compound; system; functional; remark; result
perovskite SrTiO3 with 1 Cd for Sr in 4 formula units; stress-free, space group Cm; HSE06 on r²SCAN+rVV10 geometries; not checked against measurements; calculated electronic band gap 3.68 eV
180° domain wall parallel to (31-40) in AlN (wurtzite, P6_3mc); stepped IDB* (a kink each 3½ cells), propagating through movement of those kinks, under -2% c-plane biaxial strain; r²SCAN+rVV10; "not checked against measurements; small changes of the gap are unreliable"; "calculated electronic band gap (of a single domain, on the supercell's k-mesh) 5.26 eV; calculated electronic band gap (with the walls, on the supercell's k-mesh) 5.18 eV; upward shift of the valence band top from its single-domain position 0.06 eV; Ec − Ec(single domain) -0.02 eV"
layered hexagonal AlN alloyed with Zn and V (4.17% and 2.08% of the cation sublattice, respectively), flat layers imposed; zero stress, one Al45Zn2VN48 special quasirandom structure (SQS); HSE06 on r²SCAN+rVV10 geometries; this method missed its lab check; calculated electronic band gap (counting any defect levels) 1.67 eV
strontium-doped o-HfO2 (Pbcn), dopant content 3.12% of cation sites, compensating oxygen-vacancy content 1.56% of oxygen sites; epitaxial constraint: polar phase (001), biaxial strain -2%, orientation of lowest energy for this phase, 1 SQS, Hf31SrO63; r2SCAN; not checked against measurements; calculated electronic band gap (counting any defect levels) 4.19 eV
polar orthorhombic (Pca21) HfO2 with Ta on 3.12% of the cation sites and N on 1.56% of the anion sites; stress-free, single Hf31TaO63N special quasirandom structure, collective polarization reversal through the nonpolar tetragonal intermediate; HSE06 on r²SCAN+rVV10 geometries; -; calculated electronic band gap (at the transition state) 5.34 eV
m-Hf0.5Zr0.5O2 (space group P21/c) with substitutional Ga at 3.12% and Sc at 3.12% of cation sites plus charge-compensating vacancies at 1.56% of O sites; zero stress, one Hf15Zr15GaScO63 special quasirandom structure (SQS); r²SCAN+rVV10; not checked against measurements; calculated electronic band gap (counting any defect levels) 4.14 eV
wurtzite Al0.75Sc0.25N with La on 8.33% of the cation sites; stress-free, one quasi-random Al32Sc12La4N48 cell; HSE06; this method missed its lab check; calculated electronic band gap (counting any defect levels) 3.83 eV
rutile-structured TiO2 with 2 aluminum substituted for titanium and 1 missing oxygen atom per 8 formula units; epitaxial (100) film at a biaxial strain of 0%, most stable of the arrangements tested, Cm phase; PBEsol; not checked against measurements; calculated electronic band gap 2.17 eV
monolayer Bi2Se3 on a polar monolayer of α-In2Se3; 1×1 on 1×1 cells, the polar layer strained to fit, the polar layer's dipole towards Bi2Se3, which lies on its fourfold side; HSE06 on r²SCAN+rVV10 geometries; not checked against measurements; calculated electronic band gap 0.78 eV
P21/c-phase HfO2 with an uncompensated oxygen-vacancy concentration of 3.12% of oxygen sites; Hf32O62 supercell in its lowest-energy orientation, clamped to the +2% biaxially strained (111) plane of the polar phase; PBEsol; not checked against measurements; calculated electronic band gap (counting any defect levels) 1.09 eV
cerium-doped tetragonal-phase Hf0.5Zr0.5O2 (P42/nmc), doping level 25% of cation sites; zero stress, one Hf12Zr12Ce8O64 special quasirandom structure (SQS); HSE06 on r²SCAN+rVV10 geometries; not checked against measurements; calculated electronic band gap (counting any defect levels) 3.82 eV
180° domain wall of (010) orientation in Hf0.5Zr0.5O2 in its polar orthorhombic Pca2_1 structure; with the tetragonal pattern reversed and the polar layers in register, which is locally Pbca, cations ordered in planes that alternate along c, at -2% biaxial strain across the polar axis; HSE06 on r²SCAN+rVV10 geometries; not checked against measurements; "calculated electronic band gap (of a single domain, on the supercell's k-mesh) 5.64 eV; calculated electronic band gap (with the walls, on the supercell's k-mesh) 5.62 eV; upward shift of the valence band top from its single-domain position -0.01 eV; Ec − Ec(single domain) -0.04 eV"
the 180° domain wall on (31-40) in wurtzite AlP; an IDB* with a kink every 3½ cells, whose step moves those kinks; HSE06 on r²SCAN+rVV10 geometries; "not checked against measurements; small changes of the gap are unreliable"; "calculated electronic band gap (of a single domain, on the supercell's k-mesh) 2.66 eV; calculated electronic band gap (with the walls, on the supercell's k-mesh) 2.65 eV; upward shift of the valence band top from its single-domain position 0.01 eV; Ec − Ec(single domain) 0.00 eV"
zinc blende AlN co-doped with 25% Ca and 25% Ti on the cation sites; zero stress, one Al24Ca12Ti12N48 special quasirandom structure (SQS); LDA; the same calculation in HSE06 missed its lab check; calculated electronic band gap (counting any defect levels) 0.96 eV
aluminum-doped Hf0.5Zr0.5O2 in the polar Pca2_1 phase, Al on 6.25% of cation sites with compensating V_O on 1.56% of O sites; uniform switching with polar-spacer interchange, (001) film, ε_biax = -3%, one quasirandom Hf15Zr15Al2O63 cell; HSE06 on r²SCAN+rVV10 geometries; -; calculated electronic band gap (at the transition state) 5.13 eV
Be-alloyed rock-salt MgO containing 2 Be in place of Mg per 16 formula units; one quasi-random cell, (111) film at 0% biaxial strain, space group Cm; LDA; not checked against measurements; calculated electronic band gap 4.85 eV
t-HfO2:Al (P42/nmc) with 6.25% Al on the cation sublattice and 1.56% charge-compensating V_O on the O sublattice; epitaxial constraint: polar phase (111), biaxial strain 0%, orientation of lowest energy for this phase, 1 SQS, Hf30Al2O63; HSE06 on r²SCAN+rVV10 geometries; "not checked against measurements; the tetragonal cell is distorted, and is tetragonal only on average"; calculated electronic band gap (counting any defect levels) 5.89 eV
anatase TiO2/SiO2 (001) superlattice; sublayers of 1 and 1 cation planes, respectively, stress-free I-4m2 structure; HSE06 on r²SCAN+rVV10 geometries; not checked against measurements; calculated electronic band gap 3.65 eV
wurtzite ZnO with Li on 25% of the cation sites and Sc on 25% of the cation sites; stress-free, one quasi-random Zn24Li12Sc12O48 cell; HSE06; this method missed its lab check; calculated electronic band gap (counting any defect levels) 3.17 eV
layered hexagonal (held flat) AlN with Mg on 12.5% of the cation sites and Ti on 12.5% of the cation sites; stress-free, one quasi-random Al36Mg6Ti6N48 cell; HSE06 on r²SCAN+rVV10 geometries; this method missed its lab check; calculated electronic band gap (counting any defect levels) 2.28 eV
ZrO2 in the polar orthorhombic Pca2₁ phase with Y on 6.25% of the cation sublattice, layered by filling adjacent cation planes ⊥ b in turn, and charge-compensating vacancies on 1.56% of O sites; zero stress, Zr30Y2O63 supercell, homogeneous polarization switching via the tetragonal phase; HSE06 on r²SCAN+rVV10 geometries; -; calculated electronic band gap (at the transition state) 5.14 eV
polar orthorhombic (Pca21) Hf0.5Zr0.5O2 with Y on 18.8% of the cation sites and compensating vacancies on 4.69% of the O sites; stress-free, one quasi-random Hf13Zr13Y6O61 cell; LDA; "not checked against measurements; the polar phase is strongly distorted; a more distorted form of the stress-free polar phase is lower"; calculated electronic band gap (counting any defect levels) 3.74 eV
calcium-doped ZrO2 in the polar Pca2_1 phase, Ca on 3.12% of cation sites with compensating V_O on 1.56% of O sites; uniform switching with polar-spacer interchange, (111) film, ε_biax = 0%, one quasirandom Zr31CaO63 cell; HSE06 on r²SCAN+rVV10 geometries; -; calculated electronic band gap (at the transition state) 5.28 eV
TiO2 anatase; (101) epilayer with -2% biaxial strain, sp. gr. C2/m; DD-PBE0 on r²SCAN+rVV10 geometries; not checked against measurements; calculated electronic band gap 3.52 eV
antipolar orthorhombic (Pbca) HfO2 with Lu on 6.25% of the cation sites and compensating vacancies on 1.56% of the O sites; stress-free, one quasi-random Hf30Lu2O63 cell; HSE06 on r²SCAN+rVV10 geometries; not checked against measurements; calculated electronic band gap (counting any defect levels) 5.05 eV
Ti-doped monoclinic HfO2 (P21/c) with 6.25% of cation sites substituted; epitaxial constraint: polar phase (111), biaxial strain +3%, orientation of lowest energy for this phase, 1 SQS, Hf30Ti2O64; LDA; not checked against measurements; calculated electronic band gap (counting any defect levels) 3.15 eV
TiO2 anatase; epitaxial (001) film with 50% of the strain needed to match LaNiO3, I41/amd symmetry; HSE06 on r²SCAN+rVV10 geometries; not checked against measurements; calculated electronic band gap 3.65 eV
the 180° domain wall on (110) in tetragonal BaTiO3; at -1.5% biaxial strain across the polar axis; r²SCAN+rVV10; not checked against measurements; "calculated electronic band gap (of a single domain, on the supercell's k-mesh) 2.32 eV; calculated electronic band gap (with the walls, on the supercell's k-mesh) 2.31 eV; upward shift of the valence band top from its single-domain position 0.00 eV; Ec − Ec(single domain) -0.01 eV"
single layer of In2S3 adopting an α-In2Se3-type lattice; relaxed from an initially polar configuration at a biaxial strain of -1%, lower cations in fourfold and upper cations in sixfold coordination; r²SCAN+rVV10; "not checked against measurements; another form is lower than the polar one"; calculated electronic band gap 1.65 eV
P21/c monoclinic phase of ZrO2 with Sc dopants on 3.12% of cation sites and V co-dopants on 3.12%; zero stress, one Zr30ScVO64 special quasirandom structure (SQS); LDA; not checked against measurements; calculated electronic band gap (counting any defect levels) 1.67 eV
rutile-structured TiO2 with 2 bismuth substituted for titanium and 1 missing oxygen atom per 16 formula units; lowest in energy of the arrangements tried, relaxed to σij = 0, Cm space group; HSE06 on r²SCAN+rVV10 geometries; "not checked against measurements; the rutile cell can't hold a distortion that may lower it"; calculated electronic band gap 3.03 eV
bilayer of α-In2Se3-type Ga2S3 (fourfold side down) in AbBcA BaAcB stacking; sites labeled bottom to top, uppercase for anions and lowercase for cations; HSE06 on r²SCAN+rVV10 geometries; not checked against measurements; calculated electronic band gap 1.12 eV